Compound & Space group & Functional & Remark & Result \\
\hline
RbCu$_9$Sn$_4$ & R$\bar{3}$m, #166 & r²SCAN+rVV10 & with most of the surface rearranged & Wulff-shape surface energy Σγ_hkl A$_{hkl}$/ΣA_hkl 0.74 J m⁻²; dominant facet family's share of the equilibrium crystal shape (ECS) area 49 %; flatness of the crystal's equilibrium form 1.78; Wulff shape elongation 1; Wulff shape sphericity Ψ 0.86; formation energy of a 5 nm nanoparticle 0.133 eV per atom \\
Sc4Co3Cd3 & P4/mmm & r2SCAN & - & Wulff-shape surface energy Σγ_hkl A$_{hkl}$/ΣA_hkl 1.24 J m⁻²; dominant facet family's share of the equilibrium crystal shape (ECS) area 37 %; flatness of the crystal's equilibrium form 1.58; Wulff shape elongation 1; formation energy of a 5 nm nanoparticle -0.090 eV per atom \\
SrTi4Zn & P-3m1 & r²SCAN+rVV10 & - & Wulff-shape surface energy Σγ_hkl A$_{hkl}$/ΣA_hkl 0.75 J m⁻²; dominant facet family's share of the equilibrium crystal shape (ECS) area 63 %; flatness of the crystal's equilibrium form 3.2; Wulff shape elongation 1; Wulff shape sphericity Ψ 0.73; formation energy of a 5 nm nanoparticle 0.153 eV per atom \\
La$_5$Ni$_2$Pd$_2$In & P2/m, #10 & r2SCAN & with most of the surface rearranged & Wulff-shape surface energy Σγ_hkl A$_{hkl}$/ΣA_hkl 0.85 J m⁻²; dominant facet family's share of the equilibrium crystal shape (ECS) area 33 %; flatness of the crystal's equilibrium form 1.12; Wulff shape elongation 1.04; Wulff shape sphericity Ψ 0.93; formation energy of a 5 nm nanoparticle -0.373 eV per atom \\